Computed values

r²SCAN-D4//ωB97X-D3(BJ) run on reaction MnCl(CO)5(g) + e⁻ → MnCl(CO)4⁺(g) + CO(g) + 2e⁻ (remark: not checked against measurements) finished: 0 K thermochemical limit for the reaction = 10.39 eV
r2SCAN run on amorphous mixed oxide of indium, gallium and zinc in the atomic proportions 2:1:2, O atom (bonded to 1 In, 1 Ga and 2 Zn; 2.69 Å from the defect) at interstitial H (charge +1; as a hydroxyl; nearest metals Zn at 2.4 Å, In at 2.5 Å, Ga at 2.5 Å, Ga at 2.5 Å and Zn at 2.6 Å) (remark: such values missed their lab check; a learned potential made the glass) finished: ¹⁷O quadrupolar coupling constant C_Q = -1.80 MHz, quadrupolar asymmetry parameter ηQ = 0.10
optB88-vdW//rev-vdW-DF2 run on SiO adsorbate on Mo(110) (remark: the same calculation in rev-vdW-DF2 missed its lab check) finished: energy of adsorption (negative = exothermic) = -3.25 eV, formation energy w.r.t. H2O(g) + SiH4(g) + H2(g) = -2.03 eV
LAK with a full core hole on r²SCAN geometries run on amorphous mixed oxide of indium, gallium and zinc in the atomic proportions 3:1:1, mean spectrum of 8 random O atoms, melt-quench model no. 4, without defects, 1 eV smearing, energy calibration from the experimental ZnO peak position (remark: such values missed their lab check; a learned potential made the glass) finished: E_onset (O K-edge, σ = 0.25 Mb) = 531.75 eV, O K-edge absorption centroid position in the 528–548 eV window = 538.38 eV, 1st peak energy in O K-XANES (of 2 peaks) = 533.7 eV, O K-edge NEXAFS peak energy (2nd peak out of 2) = 537.0 eV
PBEsol run on polar orthorhombic (Pca21) ZrO2 with Al on 6.25% of the cation sites, compensating vacancies on 1.56% of the O sites and uncompensated vacancies on 1.56% of the O sites, stress-free, one quasi-random Zr30Al2O62 cell, single domain, axis 1 the long one and 3 along the polarization as counted from fluorite (remark: not checked against measurements) finished: d33,f (clamped film, along c) = -4.47 pm/V
PBEsol ΔSCF on r²SCAN+rVV10 geometries run on clean TiN(100) slab, surface Ti atom (bonded to 5 N, and to N of the adsorbate; 0.1 Å below the adsorbate-free surface's top heavy atom) beside intact adsorbed Hf(NMe2)4, θ = 0.86 nm⁻² (remark: its lab check passed, but had no case like this; its calibration, in a metal, may not carry over) finished: binding energy of the Ti 2p3/2 photoemission line (zero at the Fermi level, calibrated using one measured line) = 454.65 eV
HSE06 ΔSCF on r²SCAN geometries run on amorphous mixed oxide of indium, gallium and zinc in the atomic proportions 5:1:3, In atom (neighbours O at 2.15, 2.25, 2.31, 2.38 and 2.43 Å; H at 1.85 Å; nearest metal Zn at 2.90 Å; 1.74 Å from the defect) at an O vacancy holding one H (charge -1; as H on metal; the missing O was bonded to 3 In and 1 Zn; nearest metals In at 1.7 Å, Zn at 2.1 Å, In at 2.5 Å, In at 2.6 Å and In at 3.4 Å) (remark: not checked against measurements; a learned potential made the glass; it may ionize in a larger cell; metals trap two of the electrons, and in HSE06 such forms are almost never as stable as charge +1; without the cell's charged background, about 0.2 eV higher per unit of positive charge) finished: In 3d core-level shift (CLS) from the mean In binding energy in the pristine film = 0.07 eV
HSE06-D3(BJ)//r²SCAN+rVV10 with a ωB97M-V cluster correction run on Si(111), with one H on each top Si atom, etch step (*Si)GeI3 → *SiI + GeI2(g) (GeI2 leaving), 1.15 nm² cell (remark: r2SCAN+rVV10 missed its lab check on desorption) finished: ΔE_rxn (to separated products) = 0.83 eV
HSE06 run on half-Heusler MgCuSn (remark: not checked against measurements) finished: ρ₀λ figure of merit in the constant-mean-free-path approximation = 10.7 ×10⁻¹⁶ Ω m²
rev-vdW-DF2//r²SCAN+rVV10 run on Si0.5Ge0.5(100)-(2×1), with one Cl on each dimer atom, etch step (*Si)SiCl3 + H(g) → *Si• + SiHCl3(g) (H• breaking the last Si-Si back bond; once the site has reacted with 2 Cl2), 1.22 nm² cell (remark: not checked against measurements; includes the strain of a crowded layer; one random arrangement of the alloy) finished: E_ads of the reactant prior to reaction (more negative = stronger binding) = -0.07 eV
HSE06 on r²SCAN geometries (VASP) run on silicon carbide (space group F-43m), helium interstitial at an intrinsic-type stacking fault with (111) fault plane, defect charge of 0 (remark: not checked against measurements) finished: E_seg at the most favorable fault site, negative for attraction to the fault = -0.569 eV
RPBE on r²SCAN geometries run on Rh interstitial in a-W36Si14N50, relaxation started from the biggest holes in the network, averaged over sites (remark: not checked against measurements; a learned potential made the glass; the glass settled further at some sites) finished: E_sol (ref. bulk Rh) = 0.61 eV
ωB97M-V//ωB97X-D3(BJ) run on gas-phase DEA reaction CH2FCHF2 + e⁻ → CH2FCHF + F⁻, parent molecule: 1,1,2-trifluoroethane (remark: not checked against measurements) finished: 0 K thermochemical limit for the reaction = 1.72 eV
r²SCAN-D4//ωB97X-D3(BJ) run on gas-phase dissociative electron attachment e⁻ + GeMe2F2 → GeMeF2 + CH3⁻ (remark: not checked against measurements) finished: 0 K thermochemical limit for the reaction = 3.35 eV
rev-vdW-DF2//r²SCAN+rVV10 run on N adsorbed on clean Cu(110), coverage 5.6 nm⁻², removal of one surface atom as Cu(g), 0.72 nm² supercell (remark: not checked against measurements; a rebuilt layer, which a real surface needn't reach; an upper bound) finished: removal energy of the most easily removed site found, with surface species providing any ligands = 4.20 eV
r²SCAN-D4//ωB97X-D3(BJ) run on gaseous CoMe(CO)2, name: dicarbonyl(methyl)cobalt (remark: not checked against measurements; a ground state's spin is unsure) finished: adiabatic ionization energy = 7.71 eV
r2SCAN run on amorphous In-Ga-Zn oxide (In:Ga:Zn = 2:1:3), Ga atom (bonded to 4 O; 2.76 Å from the defect) at interstitial H (charge -1; as a hydroxyl; nearest metals Ga at 2.4 Å, Zn at 2.5 Å, Zn at 2.5 Å, In at 2.5 Å and Zn at 2.6 Å) (remark: not checked against measurements; a learned potential made the glass; it may ionize in a larger cell; metals trap two of the electrons, and in HSE06 such forms are almost never as stable as charge +1; includes a lasting rearrangement of the glass; without the cell's charged background, about 0.2 eV higher per unit of positive charge; with the core hole its sign may differ) finished: initial-state gallium 1s core-electron binding energy minus its mean value in the film without defects = -0.16 eV, initial-state Ga 1s core-level binding energy shift relative to the same atom in the defect-free structure = -0.34 eV
r²SCAN+rVV10//rev-vdW-DF2 run on reaction Ni(CH2CHCH2)(Cp)* → Ni(CH2CHCH2)* + (Cp)* on Si-terminated NiSi2(111) (remark: the same calculation in rev-vdW-DF2 missed its lab check; DFT didn't follow the whole path) finished: intrinsic activation energy of the surface step, from the adsorbed reactant = 0.59 eV, Ea,app (from the gas-phase reactant) = -1.35 eV
transition-state theory on HSE06-D3(BJ)//r²SCAN+rVV10 run on OH-terminated amorphous Al2O3 (7.2 OH nm⁻²), reaction Mo(MeCp)(CO)2(NO) → Mo(MeCp)(CO)(NO)* + CO (Mo(MeCp)(CO)2(NO) = dicarbonyl(methylcyclopentadienyl)(nitrosyl)molybdenum), surface cell area 1.11 nm², p = 10 Pa (remark: r2SCAN+rVV10 missed its lab check on sticking probabilities; one patch of a glass that a learned potential made; the slab has a lower form) finished: log10 of the site-normalised net rate (s⁻¹) at 150 °C, parallel reactions not considered = -5.0, log10 of the site-normalised net rate (s⁻¹) at 250 °C, parallel reactions not considered = -4.5, log10 of the site-normalised net rate (s⁻¹) at 350 °C, parallel reactions not considered = -4.2, log10 of the site-normalised net rate (s⁻¹) at 450 °C, parallel reactions not considered = -3.9
ωB97M-V/SMD//B3LYP-D4 run on seventh transition state in the aqueous oxidation of the Si-Sn bond of SiF3-SnH3 (a cluster model of SiGeSn) by HO2⁻, 3 further explicit waters, etchant at 1 mol/L, multistep oxidation; at this point: Si-O breaks finished: bond order (Wiberg) of the Si–Sn linkage to the departing fragment = 0.80, central Si atomic charge (IAO) = 1.63 e, partial charge on the leaving tin from intrinsic atomic orbital analysis = 0.35 e
PBEsol run on Au/Au(111), single adatom at an A-type step (remark: the same calculation in r2SCAN+rVV10 missed its lab check on barriers) finished: hop barrier on the terrace at the top of the step = 0.141 eV, diffusion barrier for hopping along the lower step edge = 0.529 eV, activation energy for hopping down over the step edge, starting at the upper edge = 0.317 eV, Ehrlich–Schwoebel barrier for hopping (step-descent saddle energy minus terrace saddle energy) = 0.011 eV, interlayer diffusion barrier by the exchange (push-out) mechanism, from the upper step edge = 0.275 eV, ΔEES for the exchange mechanism, ETS(descent) − ETS(terrace) = -0.031 eV
PBE0-D3(BJ)//ωB97X-D3(BJ) run on gas-phase ligand exchange Pt(MeCp)(CH3)3 + SiH3N(CH3)2 → Pt(N(CH3)2)(MeCp)(CH3)2 + SiH3CH3 (remark: not checked against measurements) finished: enthalpy of reaction at 298 K = 69.2 kJ/mol
optB86b-vdW run on a bilayer of WSSe (S-W-Se from the bottom) on WSSe (Se-W-S from the bottom) in AbA AcA stacking, sites lettered from the bottom, anions in capitals (remark: not checked against measurements; sensitive to the choice of valence shells) finished: ΔE relative to AbA BaB stacking = 68.25 meV per unit cell, interlayer distance between facing atomic planes = 3.606 Å
DD-PBE0 on HSE06 geometries run on cubic diamond (carbon), substitutional Cl, charge +1, spin 1, about C2v symmetry, nucleus: C with 3 C at 1.48 Å and 1 Cl at 2.03 Å, with the most spin, mean of 2 alike finished: A_iso(¹³C) = 57.3 MHz, b(¹³C) (where A∥ = a + 2b) = 38.0 MHz, local spin population from Voronoi analysis = 0.600 electrons